Simulation summary

crystal & space group & method & net spin moment [Bohr magnetons per atom] \\
\hline
NaMg11Hf11TiB48 & P6/mmm & GGA-PBEsol & 0.00 \\
BiAsO3 & Pna2_1, No. 33 & r²SCAN & 0.00 \\